Simulation summary

formula, space group, case, method, result, experiment
TaNbN, P4/nmm, +1.6% uniaxial strain along [110], SCAN, density of states within about 0.2 eV of the Fermi energy 0.509 states/eV per atom, -
β-NiAl, -, -, r²SCAN, unit-cell parameter a 2.862 Å; mass density 6.072 g/cm3; mean distance to the closest neighbouring atom 2.478 Å; smallest first-neighbour distance of aluminum 2.478 Å; longest Al bond length in the first coordination shell 2.478 Å, "a = 2.887 Å (B2 (CsCl type), stoichiometric), density = 5.9 g/cm³ (B2, approximate)"
CdAl2Se4, No. 227, in the CdCr2Se4 lattice, GGA-PBE, electron band mass 0.09 m₀, -
Ru3Pb2Se2, No. 166, -, r²SCAN, net spin moment 0.28 μB per atom, -